Calculated properties

DFT (r2SCAN) predicts that Ru3 Sc2 Sn2 (space group I4/mmm, tetragonal) has a crystal density of 8.52 g/cm³, an energy relative to competing phases of 226 meV per atom, a cohesive energy per atom of 5.14 eV per atom and a density of states at the Fermi level of 0.46 per eV per atom.
r2SCAN+rVV10 gives Cl1 N1 Ta1 (space group R-3m, rhombohedral) a crystal density of 7.96 g/cm³, an energy relative to competing phases of 122 meV per atom, a cohesive energy per atom of 6.18 eV per atom and a density of states at the Fermi level of 0.28 per eV per atom.
DFT (r2SCAN) predicts that LiMg2Ni (space group Fm-3m) has a crystal density of 3.02 g/cm³, an energy relative to competing phases of 34 meV per atom, a cohesive energy per atom of 2.48 eV per atom and a density of states at the Fermi level of 0.47 per eV per atom.
DFT (r2SCAN) gives WTeSe (space group Pnnm) a crystal density of 8.81 g/cm³, an energy relative to competing phases of 31 meV per atom and a cohesive energy per atom of 4.59 eV per atom.
r2SCAN+rVV10 predicts that In1 Mg2 P1 Se2 (space group Imm2, orthorhombic) has a crystal density of 3.74 g/cm³, an energy relative to competing phases of 94 meV per atom and a cohesive energy per atom of 3.54 eV per atom.
DFT-PBEsol predicts that N4 Sn3 Ta9 (space group P63/mcm, hexagonal) has a crystal density of 13.49 g/cm³, an energy relative to competing phases of 93 meV per atom and a density of states at the Fermi level of 0.47 per eV per atom.
r2SCAN+rVV10 gives Au2 Cl30 Na8 Te5 (space group P-1, triclinic) a crystal density of 3.15 g/cm³ and a cohesive energy per atom of 2.72 eV per atom.
r2SCAN+rVV10 gives PbO (space group Ibam) a crystal density of 9.58 g/cm³, an energy relative to competing phases of 9 meV per atom and a cohesive energy per atom of 4.24 eV per atom. As measured, PbO (phase not stated) has a density of 9.6 g/cm³ and a cohesive energy of 662 kJ/mol, or 3.43 eV per atom (heats of formation).
DFT (r2SCAN) predicts that Ni15 Sb1 Ti4 (space group P4/m, tetragonal) has a crystal density of 8.52 g/cm³, an energy relative to competing phases of 16 meV per atom, a cohesive energy per atom of 4.94 eV per atom and a density of states at the Fermi level of 0.29 per eV per atom.
DFT (r2SCAN) predicts that CsTi2W8Si20N40 (space group Pm) has a crystal density of 4.94 g/cm³, an energy relative to competing phases of 29 meV per atom, a cohesive energy per atom of 6.19 eV per atom and a density of states at the Fermi level of 0.12 per eV per atom.
DFT (r2SCAN) predicts that P1 Rb1 Sn1 (space group P63mc, hexagonal) has a crystal density of 4.13 g/cm³, an energy relative to competing phases of -13 meV per atom and a cohesive energy per atom of 2.89 eV per atom.
DFT (r2SCAN) predicts that Hf1 Mo1 N3 Nb1 (space group R3, rhombohedral) has a crystal density of 10.42 g/cm³, an energy relative to competing phases of 56 meV per atom, a cohesive energy per atom of 6.71 eV per atom and a density of states at the Fermi level of 0.02 per eV per atom.
DFT (r2SCAN) predicts that Be2 Si1 Ta3 (space group Fd-3m, cubic) has a crystal density of 11.93 g/cm³, an energy relative to competing phases of 238 meV per atom, a cohesive energy per atom of 6.28 eV per atom and a density of states at the Fermi level of 0.57 per eV per atom.
DFT (r2SCAN) predicts that Mo1 Pt3 (space group I4/mmm, tetragonal) has a crystal density of 18.63 g/cm³, an energy relative to competing phases of 34 meV per atom, a cohesive energy per atom of 5.95 eV per atom and a density of states at the Fermi level of 0.66 per eV per atom.
DFT (r2SCAN) predicts that cubic double perovskite Sr2AlNbO6 has a crystal density of 5.50 g/cm³, an energy relative to competing phases of -47 meV per atom and a cohesive energy per atom of 6.36 eV per atom.
DFT (r2SCAN) gives monoclinic Sr2CaWO6 a crystal density of 5.93 g/cm³ and a cohesive energy per atom of 6.13 eV per atom.